| Crystal | Symmetry | Functional | Result |
|---|---|---|---|
| ordered Ge0.125Si0.875 | #215 | DFT (r2SCAN) | largest coupling of a longitudinal thickness vibration 0.0 %; largest longitudinal piezoelectric strain coefficient 0.1 pC/N; largest longitudinal piezoelectric stress coefficient 0.01 C/m²; largest transverse coefficient e31,f of a clamped film 0.01 C/m²; largest longitudinal piezoelectric voltage coefficient 0.63 mV m/N; largest harvesting figure e31,f²/ε 0.0 GPa |
| KBaCoF6 | #216 | r2SCAN+U | largest coupling of a longitudinal thickness vibration 0.0 %; largest longitudinal piezoelectric strain coefficient 0.7 pC/N; largest longitudinal piezoelectric stress coefficient 0.03 C/m²; largest transverse coefficient e31,f of a clamped film 0.03 C/m²; largest longitudinal piezoelectric voltage coefficient 10.4 mV m/N; largest harvesting figure e31,f²/ε 0.0 GPa |
| wurtzite AlN | #186 | DFT (r2SCAN) | largest coupling of a longitudinal thickness vibration 6.8 %; largest longitudinal piezoelectric strain coefficient 5.04 pC/N; largest longitudinal piezoelectric stress coefficient 1.50 C/m²; largest transverse coefficient e31,f of a clamped film 1.00 C/m²; largest longitudinal piezoelectric voltage coefficient 55.5 mV m/N; largest harvesting figure e31,f²/ε 11.6 GPa |
| Li4FeSi2O7 | Cc | r2SCAN+U, with HSE06's ε∞ | largest coupling of a longitudinal thickness vibration 12.6 %; largest longitudinal piezoelectric voltage coefficient 154.8 mV m/N; largest harvesting figure e31,f²/ε 14.2 GPa; largest coupling of a shear thickness vibration 16.0 % |
| Li2FeSiO4 | #31 | r2SCAN+U, with HSE06's ε∞ | largest coupling of a longitudinal thickness vibration 11.2 %; largest longitudinal piezoelectric voltage coefficient 133.9 mV m/N; largest harvesting figure e31,f²/ε 15.4 GPa; largest coupling of a shear thickness vibration 12.7 % |
| La10Bi8O27 | #1 | DFT (r2SCAN) | largest coupling of a longitudinal thickness vibration 1.4 %; largest longitudinal piezoelectric strain coefficient 4.5 pC/N; largest longitudinal piezoelectric stress coefficient 0.44 C/m²; largest transverse coefficient e31,f of a clamped film 0.15 C/m²; largest longitudinal piezoelectric voltage coefficient 31.9 mV m/N; largest harvesting figure e31,f²/ε 0.2 GPa |
| CdBeS2 | #122 | DFT (r2SCAN) | largest coupling of a longitudinal thickness vibration 0.4 %; largest longitudinal piezoelectric strain coefficient 2.1 pC/N; largest longitudinal piezoelectric stress coefficient 0.20 C/m²; largest transverse coefficient e31,f of a clamped film 0.18 C/m²; largest longitudinal piezoelectric voltage coefficient 26.9 mV m/N; largest harvesting figure e31,f²/ε 0.4 GPa |
| NaErTi2O6 | Pmn21 | r2SCAN+rVV10 | largest coupling of a longitudinal thickness vibration 15.4 %; largest longitudinal piezoelectric strain coefficient 37.5 pC/N; largest longitudinal piezoelectric stress coefficient 5.42 C/m²; largest transverse coefficient e31,f of a clamped film 5.73 C/m²; largest longitudinal piezoelectric voltage coefficient 44.4 mV m/N; largest harvesting figure e31,f²/ε 42.4 GPa |
| MgNiP2O7 | #5 | r2SCAN+U, with HSE06's ε∞ | largest coupling of a longitudinal thickness vibration 0.3 %; largest longitudinal piezoelectric voltage coefficient 33.4 mV m/N; largest harvesting figure e31,f²/ε 2.9 GPa; largest coupling of a shear thickness vibration 2.2 % |
| CdZn2Te3 | Cc | DFT (r2SCAN) | largest coupling of a longitudinal thickness vibration 0.0 %; largest longitudinal piezoelectric strain coefficient 0.8 pC/N; largest longitudinal piezoelectric stress coefficient 0.04 C/m²; largest transverse coefficient e31,f of a clamped film 0.04 C/m²; largest longitudinal piezoelectric voltage coefficient 7.9 mV m/N; largest harvesting figure e31,f²/ε 0.0 GPa |
| Na2CoGeO4 | #31 | r2SCAN+U, with HSE06's ε∞ | largest coupling of a longitudinal thickness vibration 12.1 %; largest longitudinal piezoelectric voltage coefficient 212.5 mV m/N; largest harvesting figure e31,f²/ε 17.8 GPa; largest coupling of a shear thickness vibration 21.0 % |
| Cd3Se2S | #36 | DFT (r2SCAN) | largest coupling of a longitudinal thickness vibration 1.4 %; largest longitudinal piezoelectric strain coefficient 7.5 pC/N; largest longitudinal piezoelectric stress coefficient 0.33 C/m²; largest transverse coefficient e31,f of a clamped film 0.34 C/m²; largest longitudinal piezoelectric voltage coefficient 81.6 mV m/N; largest harvesting figure e31,f²/ε 1.3 GPa |
| Sr2BeSi2O7 | #113 | DFT (r2SCAN) | largest coupling of a longitudinal thickness vibration 0.9 %; largest longitudinal piezoelectric strain coefficient 3.0 pC/N; largest longitudinal piezoelectric stress coefficient 0.35 C/m²; largest transverse coefficient e31,f of a clamped film 0.43 C/m²; largest longitudinal piezoelectric voltage coefficient 43.7 mV m/N; largest harvesting figure e31,f²/ε 2.7 GPa |
| ordered MgTe0.5Se0.5 | #160 | r2SCAN+rVV10 | largest coupling of a longitudinal thickness vibration 1.3 %; largest longitudinal piezoelectric strain coefficient 5.2 pC/N; largest longitudinal piezoelectric stress coefficient 0.25 C/m²; largest transverse coefficient e31,f of a clamped film 0.19 C/m²; largest longitudinal piezoelectric voltage coefficient 81.7 mV m/N; largest harvesting figure e31,f²/ε 0.6 GPa |
| fresnoite (Ba2TiSi2O8) | - | r2SCAN+U | largest coupling of a longitudinal thickness vibration 8.4 %; largest longitudinal piezoelectric strain coefficient 19.1 pC/N; largest longitudinal piezoelectric stress coefficient 1.08 C/m²; largest transverse coefficient e31,f of a clamped film 1.14 C/m²; largest longitudinal piezoelectric voltage coefficient 140.0 mV m/N; largest harvesting figure e31,f²/ε 10.1 GPa |
| CaLaFeSbO6 | #1 | r2SCAN+U, with HSE06's ε∞ | largest coupling of a longitudinal thickness vibration 0.1 %; largest longitudinal piezoelectric voltage coefficient 14.6 mV m/N; largest harvesting figure e31,f²/ε 0.5 GPa; largest coupling of a shear thickness vibration 0.3 % |
| Cd5OS4 | #82 | r2SCAN+rVV10 | largest coupling of a longitudinal thickness vibration 3.0 %; largest longitudinal piezoelectric strain coefficient 10.6 pC/N; largest longitudinal piezoelectric stress coefficient 0.52 C/m²; largest transverse coefficient e31,f of a clamped film 0.54 C/m²; largest longitudinal piezoelectric voltage coefficient 113.1 mV m/N; largest harvesting figure e31,f²/ε 3.3 GPa |
| In2TeS2 | #109 | r2SCAN+rVV10 | largest coupling of a longitudinal thickness vibration 1.7 %; largest longitudinal piezoelectric strain coefficient 8.4 pC/N; largest longitudinal piezoelectric stress coefficient 0.20 C/m²; largest transverse coefficient e31,f of a clamped film 0.20 C/m²; largest longitudinal piezoelectric voltage coefficient 127.8 mV m/N; largest harvesting figure e31,f²/ε 0.7 GPa |
| ordered Mg0.25Zn0.75O | #8 | DFT (r2SCAN) | largest coupling of a longitudinal thickness vibration 10.7 %; largest longitudinal piezoelectric strain coefficient 13.4 pC/N; largest longitudinal piezoelectric stress coefficient 1.36 C/m²; largest transverse coefficient e31,f of a clamped film 1.37 C/m²; largest longitudinal piezoelectric voltage coefficient 131.2 mV m/N; largest harvesting figure e31,f²/ε 22.0 GPa |
| In2SeS2 | #109 | r2SCAN+rVV10 | largest coupling of a longitudinal thickness vibration 1.1 %; largest longitudinal piezoelectric strain coefficient 6.88 pC/N; largest longitudinal piezoelectric stress coefficient 0.17 C/m²; largest transverse coefficient e31,f of a clamped film 0.23 C/m²; largest longitudinal piezoelectric voltage coefficient 112.7 mV m/N; largest harvesting figure e31,f²/ε 0.9 GPa |
| Mg2SeS | P-4m2 | r2SCAN+rVV10 | largest coupling of a longitudinal thickness vibration 2.0 %; largest longitudinal piezoelectric strain coefficient 5.9 pC/N; largest longitudinal piezoelectric stress coefficient 0.33 C/m²; largest transverse coefficient e31,f of a clamped film 0.30 C/m²; largest longitudinal piezoelectric voltage coefficient 97.9 mV m/N; largest harvesting figure e31,f²/ε 1.5 GPa |
| CdAlAsSe | #160 | DFT (r2SCAN) | largest coupling of a longitudinal thickness vibration 0.3 %; largest longitudinal piezoelectric strain coefficient 2.0 pC/N; largest longitudinal piezoelectric stress coefficient 0.20 C/m²; largest transverse coefficient e31,f of a clamped film 0.08 C/m²; largest longitudinal piezoelectric voltage coefficient 21.0 mV m/N; largest harvesting figure e31,f²/ε 0.1 GPa |
| Li11TiSb5 | Cm | DFT (r2SCAN) | largest coupling of a longitudinal thickness vibration 0.8 %; largest longitudinal piezoelectric strain coefficient 5.0 pC/N; largest longitudinal piezoelectric stress coefficient 0.29 C/m²; largest transverse coefficient e31,f of a clamped film 0.23 C/m²; largest longitudinal piezoelectric voltage coefficient 32.9 mV m/N; largest harvesting figure e31,f²/ε 0.3 GPa |
| Al2TeS2 | #109 | r2SCAN+rVV10 | largest coupling of a longitudinal thickness vibration 0.4 %; largest longitudinal piezoelectric strain coefficient 3.38 pC/N; largest longitudinal piezoelectric stress coefficient 0.12 C/m²; largest transverse coefficient e31,f of a clamped film 0.17 C/m²; largest longitudinal piezoelectric voltage coefficient 56.8 mV m/N; largest harvesting figure e31,f²/ε 0.5 GPa |